LiAsTe2 (space group Fd-3m); r²SCAN; net spin moment 0.00 μ_B/atom
half-Heusler BiCuMg (space group F-43m); r²SCAN; net spin moment 0.00 μ_B/atom
BCaKN₂ (space group I4mm); r²SCAN; net spin moment 0.00 μ_B/atom
LiMg₃Sr₂ (space group P6₃/mmc); PBE; net spin moment 0.00 μ_B/atom
NbS₄Sc (space group P2); r²SCAN; net spin moment 0.00 μ_B/atom
Cd₂GeSe₄ (space group I-4); r2SCAN+rVV10; net spin moment 0.00 μ_B/atom
ClI (space group P2₁/c); HSE06+D3; net spin moment 0.00 μ_B/atom
Cs₂NiSb₂ (space group Cmcm); r2SCAN+rVV10 (remark: the magnetic order is undecided); net spin moment 0.00 μ_B/atom
CuGeSc (space group P6₃mc); r²SCAN; net spin moment 0.00 μ_B/atom
GaSi₃Sr₂ (space group P3m1); PBEsol; net spin moment 0.00 μ_B/atom
Ga5Si11As4 (space group Pm); r²SCAN; net spin moment 0.00 μ_B/atom
PdAsSe (space group C2/c); r2SCAN+rVV10; net spin moment 0.00 μ_B/atom
FO₂V (space group Pna2₁); r²SCAN; net spin moment 0.00 μ_B/atom
LaMgPd (space group P-62m); r²SCAN; net spin moment 0.00 μ_B/atom
Ba₂GeC₃H₂ (space group R-3m); r²SCAN; net spin moment 0.00 μ_B/atom
MoO₄Zn (space group P2/c); LDA; net spin moment 0.00 μ_B/atom
Ir₂Sc₃Si₃ (space group Cmcm); r²SCAN; net spin moment 0.00 μ_B/atom
Se₂Zr (space group Fd-3m); r²SCAN; net spin moment 0.00 μ_B/atom
CoSi₃Th (space group I4mm); r²SCAN; net spin moment 0.00 μ_B/atom
BaHfN₂ (space group P4/nmm); r²SCAN; net spin moment 0.00 μ_B/atom
Ba₂NiSe (space group Cmcm); r²SCAN (remark: the magnetic order is undecided); net spin moment 0.04 μ_B/atom
BaHPO3 (space group R3m); r2SCAN+rVV10; net spin moment 0.00 μ_B/atom
FeSi₂Y (space group P2₁/m); r²SCAN; net spin moment 0.00 μ_B/atom
Mo₂Zr Laves phase; r²SCAN; net spin moment 0.00 μ_B/atom
RhSi₂Tc (space group Fm-3m); r²SCAN; net spin moment 0.00 μ_B/atom
Bi₂Li₃PbY₃ (space group P-6m2); r²SCAN; net spin moment 0.00 μ_B/atom
SrZnBi2 (space group I4/mmm); r²SCAN; net spin moment 0.00 μ_B/atom
ErGa₂ (space group Imma); r²SCAN (remark: 4f moments left out); net spin moment 0.00 μ_B/atom
Cu₂ILa₂ (space group P6₃/mmc); r2SCAN+rVV10; net spin moment 0.00 μ_B/atom
CuHg₄Se₅ (space group I-4m2); r2SCAN+rVV10; net spin moment 0.00 μ_B/atom
AlIr₂Li₅Si₂ (space group R3m); r²SCAN; net spin moment 0.00 μ_B/atom
HfIr₅NiSc (space group P4/mmm); r²SCAN; net spin moment 0.00 μ_B/atom